rev-vdW-DF2//r2SCAN+rVV10 gives the reaction [C2H6N]* + Ru(EtCp)2 → EtCp* + [C2H6N]Ru(EtCp) (Ru(EtCp)2 = bis(ethylcyclopentadienyl)ruthenium) at a full inhibitor layer of (dimethylamino)trimethylsilane (bound by SiMe3(NMe2) → SiC3H9* + C2H6N*; 0.7 per nm²) on dried amorphous SiO<sub>2</sub> with 1.4 × 10¹⁴ free OH/cm² and strained, exposed surface Si (slab cell with a surface area of 1.45 nm²) (remark: not checked against measurements; a higher saddle may lie on the way; from a constrained structure, not a true saddle; one patch of a glass that a learned potential made; the slab has a lower form) an E<sub>TS</sub> relative to the separated reactants of 3.30 eV and a surface reaction barrier starting from the adsorbed state of 4.27 eV. r2SCAN+rVV10 gives the reaction [C3H5O]* + Ru(tmm)(CO)3 → [C3H5O]Ru(tmm)(CO)2* + CO (Ru(tmm)(CO)3 = tricarbonyl(trimethylenemethane)ruthenium) at a full inhibitor layer of acetone (bound by acetone → C3H5O* + ½ H2; 4.4 per nm²), less one molecule per cell, on clean (0001) surface of ruthenium (slab cell with a surface area of 1.57 nm²) (remark: not checked against measurements; a lower path may exist; the top may be a constrained point on the way into the layer) an E<sub>TS</sub> relative to the separated reactants of -0.22 eV. optB88-vdW//r2SCAN+rVV10 gives the reaction LaCp3 → C15H14La* + H* (by C-H scission; LaCp3 = tris(cyclopentadienyl)lanthanum) at a full inhibitor layer of (dimethylamino)trimethylsilane (bound by SiMe3(NMe2) → SiC5H14N* + ½ H2; 2.0 per nm²), less one molecule per cell, on clean (110) surface of tungsten (slab cell with a surface area of 1.48 nm²) (remark: not checked against measurements; a higher saddle may lie on the way; an unconfirmed saddle) an E<sub>TS</sub> relative to the separated reactants of -1.68 eV, a surface reaction barrier starting from the adsorbed state of 0.54 eV and an inhibitor-induced shift in transition-state energy (inhibited minus uninhibited surface, each at its best site) of 1.02 eV. r2SCAN+rVV10 predicts that the reaction O-H* + LaCp3 → O-La(C5H5)2* + CpH (LaCp3 = tris(cyclopentadienyl)lanthanum) at a full inhibitor layer of (dimethylamino)trimethylsilane (bound by SiMe3(NMe2) + H* → SiC3H9* + C2H7N; 2.5 per nm²), less one molecule per cell, on amorphous HfO2 with 6.7 OH per nm² (1.19 nm² cell) (remark: not checked against measurements; one patch of a glass that a learned potential made) has an E<sub>TS</sub> relative to the separated reactants of -0.19 eV, a surface reaction barrier starting from the adsorbed state of 1.10 eV, an inhibitor-induced shift in transition-state energy (inhibited minus uninhibited surface, each at its best site) of 0.94 eV, an E(adsorbed products) − E(separated reactants) of -0.55 eV and a reaction energy between isolated reactants and isolated products of -1.31 eV.